According to PBEsol, Ga2AsPSe6Te2 (#1) has a formation energy from the elements of -0.16 eV/atom.
According to PBEsol, Ba2Zn3Si (#187) has a formation energy from the elements of -0.27 eV/atom.